NbMoS4 in P-6m2, -1% uniaxial strain along [1-100] | DFT (LDA) | D(E) averaged from about 0.2 eV below to about 0.2 eV above EF 0.421 states/eV per atom
Li2MgIn in Fm-3m | DFT-PBE | D(E) averaged from about 0.2 eV below to about 0.2 eV above EF 0.301 states/eV per atom | average vF 10.07 10⁵ m/s
VWS2Se2, free-standing 2D crystal | DFT-PBEsol | D(E) averaged from about 0.2 eV below to about 0.2 eV above EF 0.629 states/eV per atom
Pb2HfNbO6 in P4/mmm | vdW-DF2 | D(E) averaged from about 0.2 eV below to about 0.2 eV above EF 0.452 states/eV per atom
Ti2Sn in P63/mmc | SCAN (remark: doubtful) | D(E) averaged from about 0.2 eV below to about 0.2 eV above EF 0.442 states/eV per atom
copper in Im-3m, at p = 9 GPa | DFT-PBEsol | D(E) averaged from about 0.2 eV below to about 0.2 eV above EF 0.297 states/eV per atom | average vF 10.97 10⁵ m/s | ΔH relative to the hexagonal close-packed structure 31.46 meV per atom
Pt2Ni2GeSi3 in Pm | r2SCAN+rVV10 | D(E) averaged from about 0.2 eV below to about 0.2 eV above EF 0.222 states/eV per atom
Ag2AuSn in Pmm2 | LAK | D(E) averaged from about 0.2 eV below to about 0.2 eV above EF 0.246 states/eV per atom
RhAuSn2 in P-3m1 | DFT-PBE | D(E) averaged from about 0.2 eV below to about 0.2 eV above EF 0.470 states/eV per atom | average vF 7.795 10⁵ m/s | G_VRH 33.12 GPa | Young's modulus (Voigt–Reuss–Hill average) 89.74 GPa | elastic stiffness coefficient c11 132.9 GPa | elastic stiffness coefficient c12 93.42 GPa
gold in Im-3m | DFT-PBEsol (remark: doubtful) | D(E) averaged from about 0.2 eV below to about 0.2 eV above EF 0.282 states/eV per atom
PdCd3 in Pm-3m, -3% uniaxial strain along [001] | PW91 | D(E) averaged from about 0.2 eV below to about 0.2 eV above EF 0.312 states/eV per atom | average vF 11.50 10⁵ m/s | strain energy 2.081 meV per atom | tension-positive uniaxial stress -1.030 GPa
Hf2Ti2CN3 in Cm, +1.6% biaxial strain in the (001) plane | DFT-PBE | D(E) averaged from about 0.2 eV below to about 0.2 eV above EF 0.371 states/eV per atom | strain energy 8.955 meV per atom | average in-plane stress (σxx + σyy)/2 (tensile > 0) 8.109 GPa
CoPt3Si4 in Pm, strained +4.5% in shear between [010] and [001] | DFT-PBEsol | D(E) averaged from about 0.2 eV below to about 0.2 eV above EF 0.267 states/eV per atom | strain energy 10.10 meV per atom | τ_shear 5.155 GPa
TaNb4N5 in C2/m | DFT-PBE | D(E) averaged from about 0.2 eV below to about 0.2 eV above EF 0.389 states/eV per atom
LiGaSSe, sheet | r2SCAN+D3(BJ) (remark: doubtful: the cell's symmetry or starting geometry may have kept it from a lower structure) | D(E) averaged from about 0.2 eV below to about 0.2 eV above EF 1.335 states/eV per atom
Rb2BiPb3 in R-3m | revPBE (remark: doubtful) | D(E) averaged from about 0.2 eV below to about 0.2 eV above EF 0.536 states/eV per atom
Hf3CN2 in P-3m1, +1.6% (0001) biaxial strain, out-of-plane dimension fixed | DFT-PBEsol | D(E) averaged from about 0.2 eV below to about 0.2 eV above EF 0.280 states/eV per atom
Au4Pb2P3Sb in Cm, -2% uniaxial deformation along [100] | DFT-PBEsol | D(E) averaged from about 0.2 eV below to about 0.2 eV above EF 0.356 states/eV per atom | strain energy 3.603 meV per atom | tension-positive uniaxial stress -2.410 GPa
Zr6CN3 in R3, +2.25% uniaxial strain along [0001], other dimensions held | DFT (LDA) | D(E) averaged from about 0.2 eV below to about 0.2 eV above EF 0.636 states/eV per atom
HgGeO3 in R32, -3% (0001) biaxial strain, out-of-plane dimension fixed | PBE+D3(BJ) (remark: doubtful) | D(E) averaged from about 0.2 eV below to about 0.2 eV above EF 0.023 states/eV per atom
In2BSb3 in P-3m1, (11-20)-plane biaxial strain: +2% | MS2 | D(E) averaged from about 0.2 eV below to about 0.2 eV above EF 0.442 states/eV per atom
NiCuAl2 in P4/mmm, +2% biaxial strain in the (001) plane, other dimensions held | TPSS | D(E) averaged from about 0.2 eV below to about 0.2 eV above EF 0.254 states/eV per atom
PbSiCSn in R3m | rVV10 | D(E) averaged from about 0.2 eV below to about 0.2 eV above EF 0.399 states/eV per atom | average vF 7.620 10⁵ m/s
TaW in Cmmm | PW91 | D(E) averaged from about 0.2 eV below to about 0.2 eV above EF 0.755 states/eV per atom | average vF 6.306 10⁵ m/s
BC8 germanium, -3% (111) biaxial strain, out-of-plane dimension fixed | GFN1-xTB (tight binding) | D(E) averaged from about 0.2 eV below to about 0.2 eV above EF 0.189 states/eV per atom | strain energy 20.73 meV per atom | average in-plane stress (σxx + σyy)/2 (tensile > 0) -5.313 GPa
HfSnSe3Te in Cm, (100)-plane biaxial strain: +3% | DFT (LDA) | D(E) averaged from about 0.2 eV below to about 0.2 eV above EF 0.443 states/eV per atom
TiNbRu2 in Pmma, (001)-plane biaxial strain: -1% | DFT-PBE | D(E) averaged from about 0.2 eV below to about 0.2 eV above EF 0.629 states/eV per atom | strain energy 3.621 meV per atom | average in-plane stress (σxx + σyy)/2 (tensile > 0) -3.691 GPa
tetragonal tungsten disilicide in I4/mmm | DFT-r2SCAN | D(E) averaged from about 0.2 eV below to about 0.2 eV above EF 0.072 states/eV per atom
HfTaNbC3 in P3m1, -1% uniaxial deformation along [0001] | DFT-PBE | D(E) averaged from about 0.2 eV below to about 0.2 eV above EF 0.272 states/eV per atom | strain energy 1.765 meV per atom | tension-positive uniaxial stress -4.532 GPa
Cd2GeZnS4 in Amm2, at p = 6 GPa | DFT (LDA) (remark: doubtful) | D(E) averaged from about 0.2 eV below to about 0.2 eV above EF 0.121 states/eV per atom
AgCuAl in Imm2, with the lattice vectors of NiCuAl | WC | D(E) averaged from about 0.2 eV below to about 0.2 eV above EF 0.206 states/eV per atom | average vF 11.82 10⁵ m/s
GaAlNP in P-6m2 | DFT-PBEsol (remark: doubtful) | D(E) averaged from about 0.2 eV below to about 0.2 eV above EF 0.077 states/eV per atom